Formula, Symmetry, Theory, Remark, Result
AlScGa2In4O12, P1, DFT-r2SCAN, -, "harmonic mean of the directional hole effective masses 2.157 mₑ; E_mix (ref. In2GaAlO6 and In2GaScO6, both P1) -1.824 meV/atom"
CuLaSrTe3, P2_1/m, r2SCAN-L, doubtful, harmonic mean of the directional hole effective masses 0.817 mₑ